[r2SCAN+rVV10] HI on bare TiO2 anatase (101), intact molecule, surface coverage 0.86 nm^-2 (remark: at best metastable, as a reacted form is lower in r2SCAN+rVV10): min. d(I–Ti), adsorbate I to surface Ti = 3.21 angstrom, minimum H-bond length, adsorbate I-H···O (H···acceptor distance) = 1.79 angstrom, maximum change in I–H bond length upon adsorption = 0.050 angstrom
[r2SCAN+rVV10] TiI4 on an initially clean (100) surface of TiN, intact molecule, surface coverage 0.86 nm^-2: min. d(I–Ti), adsorbate I to surface Ti = 2.89 angstrom, min. d(Ti–N), adsorbate Ti to surface N = 1.99 angstrom, maximum change in I–Ti bond length upon adsorption = 0.251 angstrom
[rev-vdW-DF2] SiI3N(CH3)2 adsorbed on Si-terminated C54-TiSi2(111): minimum bond length from adsorbed-species iodine to surface titanium = 3.13 angstrom, C–N bond length in the adsorbate = 1.47 angstrom, N–Si bond length in the adsorbate = 1.73 angstrom, maximum Si-I bond length within the adsorbate = 2.52 angstrom
[rev-vdW-DF2] SiI2 on the mixed silicon/titanium-terminated Ti5Si3 (0001) surface (remark: the program warned about an electronic state; some starts fell apart, so it may be short-lived): minimum bond length from adsorbed-species iodine to surface titanium = 2.85 angstrom, minimum bond length from adsorbed-species silicon to surface titanium = 2.42 angstrom, I–Si bond length in the adsorbate = 2.63 angstrom